Computed values

a single Cu adatom on Cu(111) with Zn in a quarter of its top layer by RPBE (remark: the same calculation in r2SCAN+rVV10 missed its lab check on metal adatoms; the added element's arrangement is assumed) => atomic adsorption energy with respect to the isolated atom (negative means binding) -2.275 eV